{"compound": "amorphous Ga2O3", "system": "Ga atom (neighbours O at 1.83, 1.83, 1.86 and 1.88 Å; nearest metal Ga at 2.87 Å; 3.99 Å from the defect) at interstitial H (charge 0; as a hydroxyl; nearest metals Ga at 2.1 Å, Ga at 2.5 Å, Ga at 2.6 Å, Ga at 3.0 Å and Ga at 3.0 Å)", "method": "LAK on r²SCAN geometries", "remark": "a learned potential made the glass; it may ionize in a larger cell; this form is never the stable one in HSE06", "net s spin on the atom (in its PAW sphere) [electrons]": 0.004, "net p spin on the atom (in its PAW sphere) [electrons]": 0.002, "net d spin on the atom (in its PAW sphere) [electrons]": 0.001}